Calculated properties

MoSi2, surface step with line direction [1-11] on the (110) plane, C11b structure, unreconstructed, one layer high, from the vicinal (4 3 -1) surface with terraces 13.7 Å wide, third lowest-energy edge termination in PBEsol at midway chemical potentials, whose least coordinated atom is Mo with 5 neighbours, with 1 fewer Si atom per period than the crystal and its terraces would have
functional: PBEsol
drop in ledge energy per repeat length on geometry optimization: 195 meV
number of extra broken bonds per step period relative to the terraces (3.13 Å cutoff): 4
step-edge repeat length: 4.52 angstrom
height difference between adjacent terraces: 2.26 angstrom

Si3N4, Si primary knock-on atom (PKA), β-Si3N4 prototype, PKA CN = 4 (N), N = 182 atoms, T = 0 K, v0 at ≈3° to [11-20] and 25° to a PKA→neighbor bond, impact parameter b = 0.7 Å for N 1.6 Å downrange, E_PKA = 39.1 eV, single run
functional: PBEsol on r2SCAN geometries
remark: not checked against measurements
max. PE over trajectory frames (perfect lattice taken as zero): 30.53 eV

BaTiO3 perovskite, P4mm structure, constrained to the SrVO3 lattice in the (001) film plane
functional: r2SCAN+rVV10
remark: not checked against measurements
average bond length at the Ba sites: 2.794 angstrom
d_min of Ba bonds: 2.718 angstrom
ECN of Ba: 10.9
largest barium shift from the ideal position: 0.24 angstrom
average bond length at the Ti sites: 1.895 angstrom
d_min of Ti bonds: 1.799 angstrom

a free-standing (100) film of 8 cation layers cut from polar orthorhombic (Pmn21) HfO2, indexed on a 3.4 × 5.1 × 3.8 Å cell, bare
functional: r2SCAN+rVV10
remark: not checked against measurements
⟨d_bond⟩ in cation layer 1 from the surface (both faces averaged): 2.044 angstrom
⟨d_bond⟩ in cation layer 2 from the surface (both faces averaged): 2.130 angstrom
⟨d_bond⟩ in cation layer 3 from the surface (both faces averaged): 2.120 angstrom
⟨d_bond⟩ in cation layer 4 from the surface (both faces averaged): 2.129 angstrom

BN in F-43m, slip by 1/2[1-10] on (111), in the shuffle set, under 2% compressive biaxial strain in the plane
functional: PBEsol on r2SCAN geometries
remark: not checked against measurements
unstable stacking fault energy γ_usf with relaxation only normal to the slip plane: 7142 mJ/m²

ZrBr2 adsorbed on Si-terminated ZrSi2(021) (axes c < a < b)
functional: rev-vdW-DF2
Bader net charge Q_ads: 0.41 e
work-function difference between the surface with and without the adsorbate, one adsorbate per 0.92 nm²: 0.33 eV
highest unscaled harmonic adsorbate frequency ω_max: 274 cm-1

Li/Ta co-substituted wurtzite AlN with cation-site fractions of 12.5% Li and 12.5% Ta, zero stress, one Al36Li6Ta6N48 special quasirandom structure (SQS), single-domain
functional: HSE06
remark: the same calculation in r2SCAN+rVV10 missed its lab check
piezoelectric coefficient d33: 15.9 pm/V
piezoelectric coefficient d31: -5.5 pm/V
piezoelectric coefficient d15: -1.9 pm/V
substrate-clamped piezoelectric response d33,f along c: 9.74 pm/V

elementary step CH3CH* + * → CH3C* + H* on Mo3Si(110) with Si termination
functional: optB88-vdW//rev-vdW-DF2
remark: not checked against measurements
ΔEr (each adsorbed species calculated separately): 0.33 eV